Within r²SCAN, ZrHfCSe (P-3m1, trigonal) is found to have a reflectance at a wavelength of 450 nm of 36 %, a reflectance at a wavelength of 550 nm of 44 %, a reflectance at a wavelength of 633 nm of 51 % and a reflectance at a wavelength of 650 nm of 53 %. Within r²SCAN, Pt3Pd5 (R-3m, rhombohedral) is found to have a reflectance at a wavelength of 450 nm of 70 %, a reflectance at a wavelength of 550 nm of 74 %, a reflectance at a wavelength of 633 nm of 77 % and a reflectance at a wavelength of 650 nm of 78 %.